{"compound": "Ba2FeSnO6", "space_group": "P4/mmm", "system": "-2.25% uniaxial strain along [001]", "method": "PET-OMat-S (machine-learned potential)", "volume [Å³/atom]": 14}
{"compound": "Ge2InGaTe5", "space_group": "P3m1", "method": "rev-vdW-DF2", "energy of formation [eV/atom]": -0.1}